cubic InPt3H (Pm-3m, No. 221); r²SCAN; spin polarization of the current (negative for minority spin) 0.0 %
CrB-type NiB; r²SCAN; spin polarization of the current (negative for minority spin) 0.0 %; smallest principal plasma frequency 4.30 eV; free-carrier plasma frequency along the direction where it is highest 5.72 eV; ρλ figure of merit 10.9 10⁻¹⁶ Ω m²; ρλ figure of merit along the optimum axis 8.7 10⁻¹⁶ Ω m²; (ρλ)_max (worst axis) 14.3 10⁻¹⁶ Ω m²
orthorhombic Mo3B4 (Immm, No. 71); r²SCAN; spin polarization of the current (negative for minority spin) 0.0 %; smallest principal plasma frequency 5.02 eV; free-carrier plasma frequency along the direction where it is highest 6.65 eV; average resistivity–mean free path product 8.3 10⁻¹⁶ Ω m²; ρλ figure of merit along the optimum axis 7.0 10⁻¹⁶ Ω m²; (ρλ)_max (worst axis) 11.0 10⁻¹⁶ Ω m²
orthorhombic W2NbPb2O8 (Pmmm, No. 47); r²SCAN; spin polarization of the current (negative for minority spin) 0.0 %; smallest principal plasma frequency 1.60 eV; free-carrier plasma frequency along the direction where it is highest 4.90 eV; ρλ figure of merit 18.5 10⁻¹⁶ Ω m²; ρλ figure of merit along the optimum axis 12.0 10⁻¹⁶ Ω m²; (ρλ)_max (worst axis) 108.1 10⁻¹⁶ Ω m²
LaTc2P2 (I4/mmm); r²SCAN; spin polarization of the current (negative for minority spin) 0.0 %
tetragonal ZnIrFe2 (P4/mmm, No. 123); r²SCAN; spin polarization of the current (negative for minority spin) 0.0 %; smallest principal plasma frequency 1.32 eV; free-carrier plasma frequency along the direction where it is highest 1.33 eV; ρλ figure of merit 72.4 10⁻¹⁶ Ω m²; ρλ figure of merit along the optimum axis 68.8 10⁻¹⁶ Ω m²; (ρλ)_max (worst axis) 80.7 10⁻¹⁶ Ω m²
orthorhombic Ac3Si3F2 (Cmcm, No. 63); r²SCAN+rVV10; spin polarization of the current (negative for minority spin) 16 %; Fermi velocity (RMS average) 3.90 10⁵ m/s; smallest principal plasma frequency 0.55 eV; ρλ figure of merit 41.0 10⁻¹⁶ Ω m²; ρλ figure of merit along the optimum axis 20.9 10⁻¹⁶ Ω m²; (ρλ)_max (worst axis) 519.3 10⁻¹⁶ Ω m²
Cs2NiP (P-6m2); r²SCAN+rVV10; spin polarization of the current (negative for minority spin) 0.0 %; Fermi velocity (RMS average) 5.22 10⁵ m/s; smallest principal plasma frequency 0.60 eV; ρλ figure of merit 30.3 10⁻¹⁶ Ω m²; ρλ figure of merit along the optimum axis 10.4 10⁻¹⁶ Ω m²; (ρλ)_max (worst axis) 712.3 10⁻¹⁶ Ω m²